First-principles data

DFT-PBEsol predicts that AuPd2Zr (I4/mmm, No. 139) has a density of states within about 0.4 eV of the Fermi level of 0.335 states/eV per atom.

HISS gives a neutral vacancy on the antimony sublattice (VSb) in La5Si2Sb (Fmmm, No. 69) (supercell of 32 atoms) (remark: doubtful: the cells may differ in a second way, such as a distortion that only some of them made, so their differences needn't come from the stated change) a density of states within about 0.4 eV of the Fermi level of 0.935 states/eV per atom.

DFT (r2SCAN) predicts that a neutral vacancy on the magnesium sublattice (VMg) (13-fold site) in ZnAu2Mg4 (R-3m, No. 166) (supercell of 28 atoms) has a density of states within about 0.4 eV of the Fermi level of 0.324 states/eV per atom.

DFT (r2SCAN) predicts that Al substituting for Zn in Ti2Ir2Co2ZnGa (P-4m2) (1 in 4) has a density of states within about 0.4 eV of the Fermi level of 0.336 states/eV per atom, a spin polarisation near the Fermi level of 57.69 %, a net spin moment of the cell of 5.437 μB and a largest spin moment on one atom of 1.175 μB.

DFT (LDA) gives SnRhZr6 (Pm-3, No. 200) a density of states within about 0.4 eV of the Fermi level of 1.155 states/eV per atom.

r2SCAN+SOC gives arsenic on the sulfur site (AsS) (site 2 of 3) in W3NbS3Se5 (Pm, No. 6) (sublattice concentration 1/6) a density of states within about 0.4 eV of the Fermi level of 0.359 states/eV per atom.

r2SCAN-L predicts that CaRh6As4 (P-6m2) has a density of states within about 0.4 eV of the Fermi level of 0.481 states/eV per atom.

HSEsol predicts that arsenic on the vanadium site (As(V)) in L10 IrV (P4/mmm, No. 123) (sublattice concentration 1/16) has a density of states within about 0.4 eV of the Fermi level of 0.567 states/eV per atom.

DFT-PBEsol gives neutral rhodium on the boron site (RhB) in CoRh2ScB (P4/mmm, No. 123) (supercell of 30 atoms) a density of states within about 0.4 eV of the Fermi level of 0.769 states/eV per atom, a spin polarisation near the Fermi level of -25.12 %, a net spin moment of the cell of 6.276 μB and a largest spin moment on one atom of 1.228 μB.

DFT (r2SCAN) predicts that neutral interstitial boron (B(i)) in Al3Cu2Sr (Cmcm, No. 63) (supercell of 24 atoms) has a density of states within about 0.4 eV of the Fermi level of 0.304 states/eV per atom.

r2SCAN+rVV10 gives Cu substituting for Rh in Sr2Rh2Ga3 (C2/m) (1 in 8) (remark: doubtful: the cells may differ in a second way, such as a distortion that only some of them made, so their differences needn't come from the stated change) a density of states within about 0.4 eV of the Fermi level of 0.401 states/eV per atom.

DFT (r2SCAN) gives a neutral vacancy on the yttrium sublattice (VY) (8-fold site) in Zn2RhY3 (P4/mmm, No. 123) (supercell of 24 atoms) a density of states within about 0.4 eV of the Fermi level of 0.653 states/eV per atom.